r2SCAN with HSE06's shift run on a-Ge2Te5S3 (remark: a learned potential made the glass) finished: index of refraction at 1550 nm = 3.477
r2SCAN with HSE06's shift run on amorphous gallium-germanium-tellurium-selenium (24 at.% Ga, 34 at.% Ge, 20 at.% Te and 22 at.% Se) (remark: a learned potential made the glass) finished: index of refraction at 1550 nm = 3.871